{"compound": "Hf2Mn3Ge4", "space_group": "Fmmm", "method": "DFT (PBEsol)", "formation energy [eV/atom]": -0.45}
{"compound": "VZn3Ga3", "space_group": "R-3m", "method": "r2SCAN meta-GGA", "elastic constant C33 [GPa]": 184.7, "elastic constant C44 [GPa]": 52.65, "Poisson's ratio (Hill average)": 0.247, "longitudinal speed of sound in a polycrystal [km/s]": 5.229, "transverse speed of sound in a polycrystal [km/s]": 3.032, "elastic Debye temperature [K]": 401.4}
{"compound": "ZrBr2I2", "space_group": "P-1", "method": "DD-r²SCANH", "calculated widest gap near the Fermi level [eV]": 3.829, "calculated gap between filled and empty levels [eV]": 3.829}
{"compound": "Ca2Cu3Zn", "space_group": "Fmmm", "system": "V_Zn⁰, 36-atom cell", "method": "BEEF-vdW", "density of states within about 0.4 eV of the Fermi level [states/eV per atom]": 0.459}
{"compound": "Hf3Ru2Pd", "space_group": "P4/mmm", "system": "(101) surface, 12.1 Å film", "method": "HSE06 hybrid DFT", "work function [eV]": 3.59}
{"compound": "Ni3N", "space_group": "P6322", "method": "r²SCAN+rVV10", "density of states within about 0.4 eV of the Fermi level [states/eV per atom]": 0.655}
{"compound": "Ti4Pt3NiGe4", "space_group": "Amm2", "system": "P_Ge (next to 4 Pt), 1 in 8", "method": "DFT (PBEsol)", "substitution energy [eV]": 0.36}
{"compound": "In2Si2O7", "space_group": "Fd-3m", "system": "Nb substituting for Si, 1 in 8", "method": "r2SCAN meta-GGA", "substitution energy [eV]": 1.69}